DFT results

amorphous In-Zn oxide (In:Zn = 1:1), In atom (bonded to 5 O; to 6 O without the defect; 2.29 Å from the defect) at an O vacancy (charge +2; the missing O was bonded to 4 In; nearest metals In at 2.3 Å, In at 2.3 Å, In at 2.3 Å, In at 2.5 Å and In at 3.3 Å) | r2SCAN meta-GGA (remark: not checked against measurements; a learned potential made the glass; the structure isn't a minimum in HSE06; includes a lasting rearrangement of the glass; without the cell's charged background, about 0.2 eV higher per unit of positive charge; with the core hole its sign may differ) | initial-state contribution to the In 1s binding energy shift from the average over In atoms in the defect-free film -0.07 eV | initial-state In 1s core-level binding energy shift relative to the same atom in the defect-free structure 0.25 eV